Simulation summary

1. tin atom replacing tungsten next to a missing sulfur atom in a free-standing 2H-WS2 monolayer: HSE06 hybrid DFT (remark: a lower bound, as the guest's own compounds aren't counted; not checked against measurements) formation enthalpy of the neutral defect, ΔH_f(q = 0), W-rich, Sn chemical potential set by α-Sn 6.15 eV, formation enthalpy of the neutral defect, ΔH_f(q = 0), S-rich, Sn chemical potential set by α-Sn 4.78 eV
2. W-substitutional Cu in freestanding ML 2H-WSe2: rev-vdW-DF2 (remark: not checked against measurements) charge-neutral formation energy from face-centered cubic copper and body-centered cubic tungsten 4.51 eV
3. S-substitutional Cl in freestanding ML 2H-MoS2: rev-vdW-DF2 (remark: not checked against measurements) formation energy of the neutral defect, referenced to Cl2 gas and α-S 1.14 eV
4. vanadium on B's site in free-standing monolayer h-BN: r²SCAN+rVV10 (remark: depends on the cell's size; not checked against measurements) neutral defect formation energy referenced to bcc V and α-B 4.48 eV
5. V_Pt defect in a suspended 1T-PtS2 monolayer: r²SCAN+rVV10 (remark: not checked against measurements) zero-charge defect formation energy, bulk fcc platinum reservoir 4.16 eV, neutral-state formation energy at the Pt-rich chemical potential limit 4.16 eV, neutral-state formation energy at the S-rich chemical potential limit 3.06 eV
6. Mo-substitutional Rh in freestanding ML 2H-MoTe2: HSE06 hybrid DFT (remark: a hybrid suits the metal reservoir poorly; not checked against measurements) charge-neutral formation energy from face-centered cubic rhodium and body-centered cubic molybdenum 0.86 eV
7. niobium atom replacing molybdenum next to a missing selenium atom in a free-standing 2H-MoSe2 monolayer: HSE06 hybrid DFT (remark: a lower bound, as the guest's own compounds aren't counted; not checked against measurements) neutral defect formation energy (Mo-rich, Nb from bcc Nb) 1.03 eV, neutral defect formation energy (Se-rich, Nb from bcc Nb) -0.13 eV
8. Ga substituting for Sn in free-standing monolayer 1T-SnS2: rev-vdW-DF2 (remark: its spin or shape changed in this method; not checked against measurements) E_f^0 referenced to solid gallium and α-tin 1.00 eV
9. Ag on In's site in free-standing monolayer InSe: rev-vdW-DF2 (remark: not checked against measurements) formation energy when neutral (from fcc Ag and solid In) 1.71 eV
10. titanium adatom on a single layer of GaSe in vacuum, with no substrate: r²SCAN+rVV10 (remark: the same atoms are lower as another defect; not checked against measurements) ΔH_f for q = 0 with hcp Ti as the reservoir 2.19 eV
11. Mg substituting for Sn in free-standing monolayer 1T-SnSe2: HSE06 hybrid DFT (remark: not checked against measurements) formation energy when neutral (from hcp Mg and α-Sn) -0.45 eV
12. Ti substituting for Hf in free-standing monolayer 1T-HfSe2: rev-vdW-DF2 (remark: a lower bound, as the guest's own compounds aren't counted; not checked against measurements) defect formation energy in the neutral charge state, Hf-rich limit, hcp Ti reference 0.75 eV, defect formation energy in the neutral charge state, Se-rich limit, hcp Ti reference -3.08 eV
13. Au adatom on freestanding monolayer 1T-PtSe2: rev-vdW-DF2 (remark: not checked against measurements) zero-charge defect formation energy, bulk fcc gold reservoir 1.91 eV
14. Mo substituting for Zr in free-standing monolayer 1T-ZrSe2: HSE06 hybrid DFT (remark: a lower bound, as the guest's own compounds aren't counted; not checked against measurements) neutral defect formation energy (Zr-rich, Mo from bcc Mo) 3.82 eV, neutral defect formation energy (Se-rich, Mo from bcc Mo) -0.89 eV
15. titanium adatom on a single layer of SnO in vacuum, with no substrate: r²SCAN+rVV10 (remark: the same atoms are lower as another defect; not checked against measurements) ΔH_f for q = 0 with hcp Ti as the reservoir 2.00 eV
16. Cu on Pd's site in free-standing monolayer PdSe2 (pentagonal): rev-vdW-DF2 (remark: a lower bound, as the guest's own compounds aren't counted; not checked against measurements) formation energy of the neutral defect under Se-rich conditions, with μ_Cu referenced to fcc Cu 0.56 eV, formation energy of the neutral defect under Pd-rich conditions, with μ_Cu referenced to fcc Cu 0.94 eV
17. Te adatom defect in free-standing monolayer WTe2 (2H phase): r²SCAN+rVV10 (remark: not checked against measurements) E_f(q = 0), referenced to bulk Te 1.18 eV
18. W substituting for Zr in free-standing monolayer 1T-ZrS2: HSE06 hybrid DFT (remark: not checked against measurements) formation energy when neutral (from bcc W and hcp Zr) 4.50 eV